Simulation summary

Calculations on polar orthorhombic (Pca21) HfO2 with B on 6.25% of the cation sites and compensating vacancies on 1.56% of the O sites (fully relaxed Hf30B2O63 supercell, one special quasi-random structure) with r2SCAN+rVV10 yield a volume per cation site of 33.09 Å³ and a mean polar displacement of the anions from their fluorite sites of 0.246 Å. Calculations on wurtzite GaN containing 33.3 at.% yttrium relative to total cations ((0001)-oriented film at +3% biaxial strain, single Ga32Y16N48 special quasirandom structure) with r2SCAN+rVV10 yield a volume per cation site of 27.21 Å³, a c/a ratio of 1.466, a mean internal parameter u of 0.4050 and a mean in-plane stress (positive if tensile) of 6.8 GPa. With r2SCAN+rVV10, we obtain for antipolar orthorhombic (Pbca) Hf0.5Zr0.5O2 with La on 12.5% of the cation sites, Ce on 6.25% of the cation sites and compensating vacancies on 3.12% of the O sites (stress-free, one quasi-random Hf13Zr13La4Ce2O62 cell) (remark: the antipolar phase is strongly distorted) a volume per cation site of 35.15 Å³. Calculations on polar orthorhombic HfO2 (space group 29) with a cation-site Ti fraction of 6.25% ((001)-oriented film at -2% biaxial strain, single Hf30Ti2O64 special quasirandom structure) with r2SCAN+rVV10 yield a volume per cation site of 31.93 Å³, a mean polar displacement of the anions from their fluorite sites of 0.302 Å and a mean in-plane stress (positive if tensile) of -10.4 GPa. With r2SCAN+rVV10, we obtain for Ca-doped wurtzite GaN with 12.5% cation substitution and compensating N vacancies on 4.17% of N sites (fully relaxed Ga42Ca6N46 supercell, one special quasi-random structure) a volume per cation site of 23.72 Å³, a c/a ratio of 1.603 and a mean internal parameter u of 0.3890. Calculations on Al0.75Sc0.25N in the zinc blende structure with magnesium occupying 12.5% of the cation sites and compensating vacancies at 4.17% of the nitrogen sites (fully relaxed Al30Sc12Mg6N46 supercell, one special quasi-random structure) with r2SCAN+rVV10 yield a volume per cation site of 23.47 Å³. Calculations on barium-doped tetragonal ZrO2 (space group P42/nmc) with Ba on 3.12% of its cation sites and compensating vacancies on 1.56% of its O sites (epitaxially strained to the (111) plane of the polar phase at -2% biaxial strain, in its own lowest-energy orientation, single Zr31BaO63 SQS) with r2SCAN+rVV10 (remark: the tetragonal cell is distorted, and is tetragonal only on average) yield a volume per cation site of 33.97 Å³ and a mean in-plane stress (positive if tensile) of -2.0 GPa. Calculations on polar orthorhombic (Pca21) ZrO2 with La on 3.12% of the cation sites and F on 1.56% of the anion sites (stress-free, one quasi-random Zr31LaO63F cell, lowest unconstrained path found for polarization reversal in 32 formula units) with r2SCAN+rVV10 yield a volume per cation site (at the transition state) of 34.37 Å³ and a theoretical band gap (at the transition state) of 4.65 eV.